1. Cu2O (Pn-3m), carriers: electrons: a thermal average over PBEsol's bands (fitted to HSE06's) electrons' conductivity mass on HSE06's bands 0.872 mₑ
2. WSe2 (P63/mmc): a thermal average over PBEsol's bands (fitted to HSE06's, with spin-orbit coupling) electrons' conductivity mass on HSE06's bands 0.414 mₑ
3. GeSiC2 (P-4m2), carriers: electrons: a thermal average over PBEsol's bands (fitted to HSE06's, with spin-orbit coupling) electrons' conductivity mass on HSE06's bands 0.325 mₑ
4. AlTe (R3m), carriers: electrons: a thermal average over PBEsol's bands (fitted to HSE06's, with spin-orbit coupling) electrons' conductivity mass on HSE06's bands 0.387 mₑ